{"formula": "SiSeS", "sg": "P2_1/c", "case": "(100) surface plane, outermost layer Se, subsurface S", "xc": "r2SCAN+rVV10", "outward relaxation of surface Se atoms relative to the slab center [Å]": 0.03}
{"formula": "monoclinic ZrO2", "case": "migration of the nickel interstitial, q=0", "xc": "hybrid DFT (HSE06)", "remark": "this method missed its lab check", "diffusion barrier in the (1 0 0) plane [eV]": 1.65}
{"formula": "Cs6Cr2O7", "sg": "P2_1/c", "case": "(10-2) surface plane, outermost layer CsO, subsurface Cs, from the bulk band edges", "xc": "hybrid DFT (HSE06)", "remark": "The ionisation energy lies outside the usual range, so it may be wrong", "ionization energy [eV]": 2.28}
{"formula": "CaAcAgTe3", "sg": "P2_1/m", "case": "V_Ca center, in the growth that favours it most", "xc": "r2SCAN+rVV10 with HSE06 band edges", "formation energy at the VBM for charge state +2 [eV]": 1.91, "formation energy at the VBM for charge state -1 [eV]": 2.27, "formation energy at the VBM for charge state -2 [eV]": 2.75}
{"formula": "La3ZnGaSe7", "sg": "P63", "case": "interstitial H, in the growth that favours it most", "xc": "r2SCAN+rVV10 with HSE06 band edges", "remark": "further charges may be stable", "formation energy at the VBM for charge state +1 [eV]": 0.72, "formation energy at the VBM for charge state -1 [eV]": 2.70}
{"formula": "Zn0.875Mg0.125GeAs2", "sg": "I-42d", "case": "random mixed crystal", "xc": "DFT (r2SCAN)", "formation enthalpy [eV atom⁻¹]": -0.24}
{"formula": "pyrite-type ZnS2", "case": "(210) surface plane, outermost layer a half-occupied layer of Zn, subsurface S", "xc": "DFT (r2SCAN)", "surface formation energy [J m-2]": 0.40}
{"formula": "Sr2Ca2P2O", "sg": "I4/mmm", "case": "(103) surface plane, outermost layer a half-occupied layer of Sr2Ca, subsurface P, from the bulk band edges", "xc": "DFT (r2SCAN)", "ionization energy [eV]": 1.99}
{"formula": "Ag2CdO4", "sg": "I41/a", "case": "Cl on O's site, in equilibrium with the phases into which the crystal would decompose", "xc": "r2SCAN with HSE06 band edges", "remark": "further charges may be stable", "formation energy (EF = Eg/2) [eV]": 1.54}
{"formula": "bixbyite Y2O3", "case": "migration of the silicon interstitial, q=+4", "xc": "DFT (r2SCAN)", "remark": "this method missed its lab check", "3D migration barrier [eV]": 2.96}
{"formula": "PtGeSe", "sg": "Pca2_1", "case": "Br_Se center, in the growth that favours it most", "xc": "r2SCAN with HSE06 band edges", "remark": "further charges may be stable", "formation energy at the VBM for charge state +1 [eV]": 0.32, "formation energy at the VBM for charge state 0 [eV]": 1.17}
{"formula": "CdAl4Sb4S", "sg": "R3m", "case": "Mg_Al center, site 3a at 0 0 0.39", "xc": "hybrid DFT (HSE06)", "remark": "further charges may be stable", "(0/-1) thermodynamic transition level above the valence band edge [eV]": 0.05, "(0/-1) thermodynamic transition level below the conduction band edge [eV]": 1.29}
{"formula": "La2WTe6O18", "sg": "P3c1", "xc": "r2SCAN+rVV10", "monolayer thickness excluding van der Waals radii [Å]": 7.48, "layer strain upon isolation from the bulk [%]": 0.0, "interlayer distance in the bulk crystal [Å]": 10.07, "minimum interatomic separation between neighbouring layers [Å]": 2.97}
{"formula": "TaW", "sg": "Fd-3m", "case": "neutral V_W center, W-rich", "xc": "DFT (r2SCAN)", "defect formation enthalpy ΔHf [eV]": 4.60}
{"formula": "CdC4N2H4Cl2", "sg": "C2/m", "case": "V_N center", "xc": "DD-RSH-CAM", "(+1/0) thermodynamic transition level above the valence band edge [eV]": 0.64, "(+1/0) thermodynamic transition level below the conduction band edge [eV]": 5.10, "(0/-1) thermodynamic transition level above the valence band edge [eV]": 3.90, "(0/-1) thermodynamic transition level below the conduction band edge [eV]": 1.83}
{"formula": "Mg4Te3Se", "sg": "P-4m2", "case": "(001) surface plane, outermost layer a half-occupied layer of Mg, subsurface Te, Mg, Te, Mg and Te, from the bulk band edges", "xc": "r2SCAN+rVV10", "ionization energy [eV]": 7.27}
{"formula": "cuprite (Cu2O)", "case": "F_O center", "xc": "DD-RSH-CAM", "(+1/0) thermodynamic transition level above the valence band edge [eV]": 0.72, "(+1/0) thermodynamic transition level below the conduction band edge [eV]": 1.63, "(0/-1) thermodynamic transition level above the valence band edge [eV]": 1.71, "(0/-1) thermodynamic transition level below the conduction band edge [eV]": 0.65}
{"formula": "Ru2B3", "sg": "P6_3/mmc", "case": "dilute-limit Si incorporation", "xc": "DFT (r2SCAN)", "remark": "it replaces B", "E_sol at the solubility limit [eV]": 1.48, "misfit volume ΔV [Å³ per solute atom]": 8.0}
{"formula": "NdBi2O4I", "sg": "P4/mmm", "case": "V_O center", "xc": "hybrid DFT (HSE06)", "remark": "further charges may be stable; 4f levels left out", "(+2/+1) thermodynamic transition level above the valence band edge [eV]": 2.03, "(+2/+1) thermodynamic transition level below the conduction band edge [eV]": 0.02}
{"formula": "Sc4GeAs2Se", "sg": "P2/m", "case": "(001) surface, ending in half a plane of AsSe over 2 Sc", "xc": "DFT (r2SCAN)", "workfunction [eV]": 5.28}
{"formula": "Sr2MgReO6", "sg": "C2/m", "case": "(31-1) surface plane, outermost layer O, subsurface O", "xc": "DFT (r2SCAN)", "outward relaxation of surface O atoms relative to the slab center [Å]": -0.17}
{"formula": "SmMg2H7", "sg": "P4_12_12", "case": "(101) surface plane, outermost layer H (out of Mg2H3), subsurface MgH (out of Mg2H3), Mg, a half-occupied layer of H and H and, on the other side, outermost layer a half-occupied layer of H, subsurface MgH2 (out of Mg2H3), Mg2H2 (out of Mg2H3) and Mg", "xc": "DFT (r2SCAN)", "average surface energy of the two slab faces [J m-2]": 0.72, "position of filled surface states above the valence band edge [eV]": 0.26, "directionally averaged mean tensile surface stress f [N/m]": 0.0}
{"formula": "TiNbIr2", "sg": "P4/mmm", "case": "(102) surface plane, outermost layer Ir, subsurface TiNb", "xc": "DFT (r2SCAN)", "workfunction [eV]": 4.26}
{"formula": "4H-SiC", "case": "W_i center", "xc": "r2SCAN with HSE06 band edges", "(+4/+3) thermodynamic transition level above the valence band edge [eV]": 0.23, "(+4/+3) thermodynamic transition level below the conduction band edge [eV]": 2.91, "(+3/+2) thermodynamic transition level above the valence band edge [eV]": 0.71, "(+3/+2) thermodynamic transition level below the conduction band edge [eV]": 2.43, "(+2/+1) thermodynamic transition level above the valence band edge [eV]": 1.37, "(+2/+1) thermodynamic transition level below the conduction band edge [eV]": 1.77}
{"formula": "CdBeTe2", "sg": "I-42d", "case": "Li on Cd's site", "xc": "hybrid DFT (HSE06)", "(0/-1) thermodynamic transition level above the valence band edge [eV]": 0.06, "(0/-1) thermodynamic transition level below the conduction band edge [eV]": 2.68}
{"formula": "BaZn2", "sg": "C2/c", "case": "(001) surface, ending in Zn over Ba", "xc": "DFT (r2SCAN)", "scalar surface stress ½ Tr f (positive if tensile) [N/m]": 0.8}
{"formula": "CuAl0.367Sc0.633O2", "sg": "R-3m", "case": "random mixed crystal", "xc": "DFT (r2SCAN)", "alloy formation energy relative to the end members [meV atom⁻¹]": 38.0, "enthalpic interaction parameter [eV per shared site]": 0.654, "crystal density [g cm⁻³]": 4.77, "relative volume of mixing ΔV_mix/V_Vegard [%]": 0.1}
{"formula": "tetragonal tungsten bronze Ba3Nb5O15", "case": "(110) surface plane, outermost layer a half-occupied layer of Ba, subsurface O", "xc": "DFT (r2SCAN)", "scalar surface stress ½ Tr f (positive if tensile) [N/m]": 0.0}
{"formula": "BaZn2F6", "sg": "P-31m", "case": "(10-10) surface plane, outermost layer 2 F, subsurface Zn, from the bulk band edges", "xc": "DFT (r2SCAN)", "electron affinity [eV]": 2.66}
{"formula": "Bi12Ti0.667Sn0.333O20", "sg": "I23", "case": "random mixed crystal", "xc": "DFT (r2SCAN)", "formation enthalpy [eV atom⁻¹]": -1.43}
{"formula": "BGO (Bi4Ge3O12)", "case": "Sn_Bi center", "xc": "r2SCAN with HSE06 band edges", "ZPL of the conduction-band-to-defect transition (initial charge state 0) [eV]": 2.59, "relaxation energy for electron capture in charge state 0 [eV]": 1.07, "⟨ħω⟩ (e⁻ capture, initial q = 0) [meV]": 54, "lower bound on the Huang–Rhys factor S for electron capture in charge state 0": 20.1, "classical barrier for nonradiative electron capture in the 0 charge state [eV]": 0.53, "emission peak energy for radiative electron capture in charge state 0 [eV]": 1.51}
{"formula": "NiCr3(SO4)6", "sg": "R3", "xc": "DFT (r2SCAN)", "site-projected magnetic moment of Ni [Bohr magnetons]": -1.79}